PBEsol on HSE06 geometries run on monoclinic HfO2 [P21/c], Lu on Hf's site next to Ti on Hf's site, charge +1, spin 1, about C1 symmetry, nucleus: O with 3 Hf at 2.03 to 2.16 Å, 4.04 Å from the atom with the most spin finished: isotropic hyperfine interaction with the oxygen-17 nucleus = -4.74 MHz, A_dip(¹⁷O) (A∥ = A_iso + 2A_dip) = -6.68 MHz, nuclear quadrupole coupling constant of ¹⁷O = -1.37 MHz, site spin magnetisation (Voronoi-cell integration) = 0.100 electrons
PBEsol on HSE06 geometries run on α-aluminium oxide, Hg on the Al site, charge +2, spin 1/2, about C1 symmetry, nucleus: O with 3 Al at 1.93 to 2.11 Å and 1 Hg at 2.05 Å, 2.68 Å from the atom with the most spin finished: isotropic hyperfine interaction with the oxygen-17 nucleus = -8.16 MHz, A_dip(¹⁷O) (A∥ = A_iso + 2A_dip) = -7.90 MHz, nuclear quadrupole coupling constant of ¹⁷O = -8.22 MHz, site spin magnetisation (Voronoi-cell integration) = 0.044 electrons